* amorphous In-Zn oxide (In:Zn = 2:1), In atom (neighbours O at 2.07, 2.11, 2.21 and 2.24 Å; H at 1.75 Å; nearest metal Zn at 3.25 Å; 1.75 Å from the defect) at an O vacancy holding two H (charge 0; as two H on metals; the missing O was bonded to 4 In; nearest metals In at 2.1 Å, In at 2.3 Å, In at 2.4 Å, In at 2.8 Å and Zn at 3.7 Å): r²SCAN (remark: not checked against measurements; a learned potential made the glass; with the core hole its sign may differ) initial-state ΔBE(In 1s) vs. the In mean in the defect-free film 0.13 eV, initial-state indium 1s core-electron binding energy minus that of the same atom without the defect 0.14 eV
* amorphous indium gallium zinc oxide with an atomic ratio of In:Ga:Zn = 2:3:1, In atom (bonded to 7 O; 2.60 Å from the defect) at interstitial H (charge -1; as a hydroxyl; nearest metals Zn at 2.2 Å, In at 2.4 Å, In at 2.6 Å, In at 2.8 Å and Ga at 3.3 Å): r²SCAN (remark: not checked against measurements; a learned potential made the glass; metals trap two of the electrons, and in HSE06 such forms are almost never as stable as charge +1; without the cell's charged background, about 0.2 eV higher per unit of positive charge; with the core hole its sign may differ) initial-state ΔBE(In 1s) vs. the In mean in the defect-free film -0.21 eV, initial-state indium 1s core-electron binding energy minus that of the same atom without the defect -0.11 eV